Crystal; Space group; System; Method; Remark; Result
wurtzite ZnO; P63mc; Si on Zn's site next to Si on Zn's site; r2SCAN meta-GGA; Si_Zn–Si_Zn(+4) may not be converged; binding energy (positive if they attract) (Si_Zn(+2) + Si_Zn(+2) → Si_Zn–Si_Zn(+4)) -2.15 eV
AgBaFTe(101) surface; P4/nmm, No. 129; top layer Ba, then AgF, from the bulk band edges; r²SCAN+rVV10; -; ionization potential 3.10 eV
Co₇Mo₆(011̄2) surface; R3̄m, No. 166; top layer Mo₂Co₂, then Co; r2SCAN meta-GGA; -; moment within spheres of topmost atoms (Co) 1.93 μB
FO₇Ta₃(100) surface; Cmmm, No. 65; top layer 2 O, then Ta₃O₃F; r2SCAN meta-GGA; -; surface energy 0.58 J/m²
GeO₆TiV(100) surface; P4₂nm, No. 102; top layer 3 O, then TiGeV, from the bulk band edges; r²SCAN+U; -; electron affinity 5.73 eV
B₂CMn₂Y₂(001) surface; C2/m, No. 12; top layer Y, then B; r2SCAN meta-GGA; -; outer atoms move out from slab middle (Y) -0.05 Å
AgInS₂ (silver indium sulfide); Pna2₁, No. 33; sulfur on the indium site, in the growth that favours it most; r²SCAN with HSE06 band edges; further charges may be stable; "formation energy with Fermi level at valence band top (charge +1) 1.60 eV; formation energy with Fermi level at valence band top (charge 0) 2.11 eV; formation energy with Fermi level at valence band top (charge -1) 3.08 eV"
orthorhombic-I HfO2; Pbca; Ni on Hf's site; HSE06 hybrid DFT; -; "transition level above valence band (-3/-4) 5.79 eV; transition level below conduction band (-3/-4) 0.17 eV"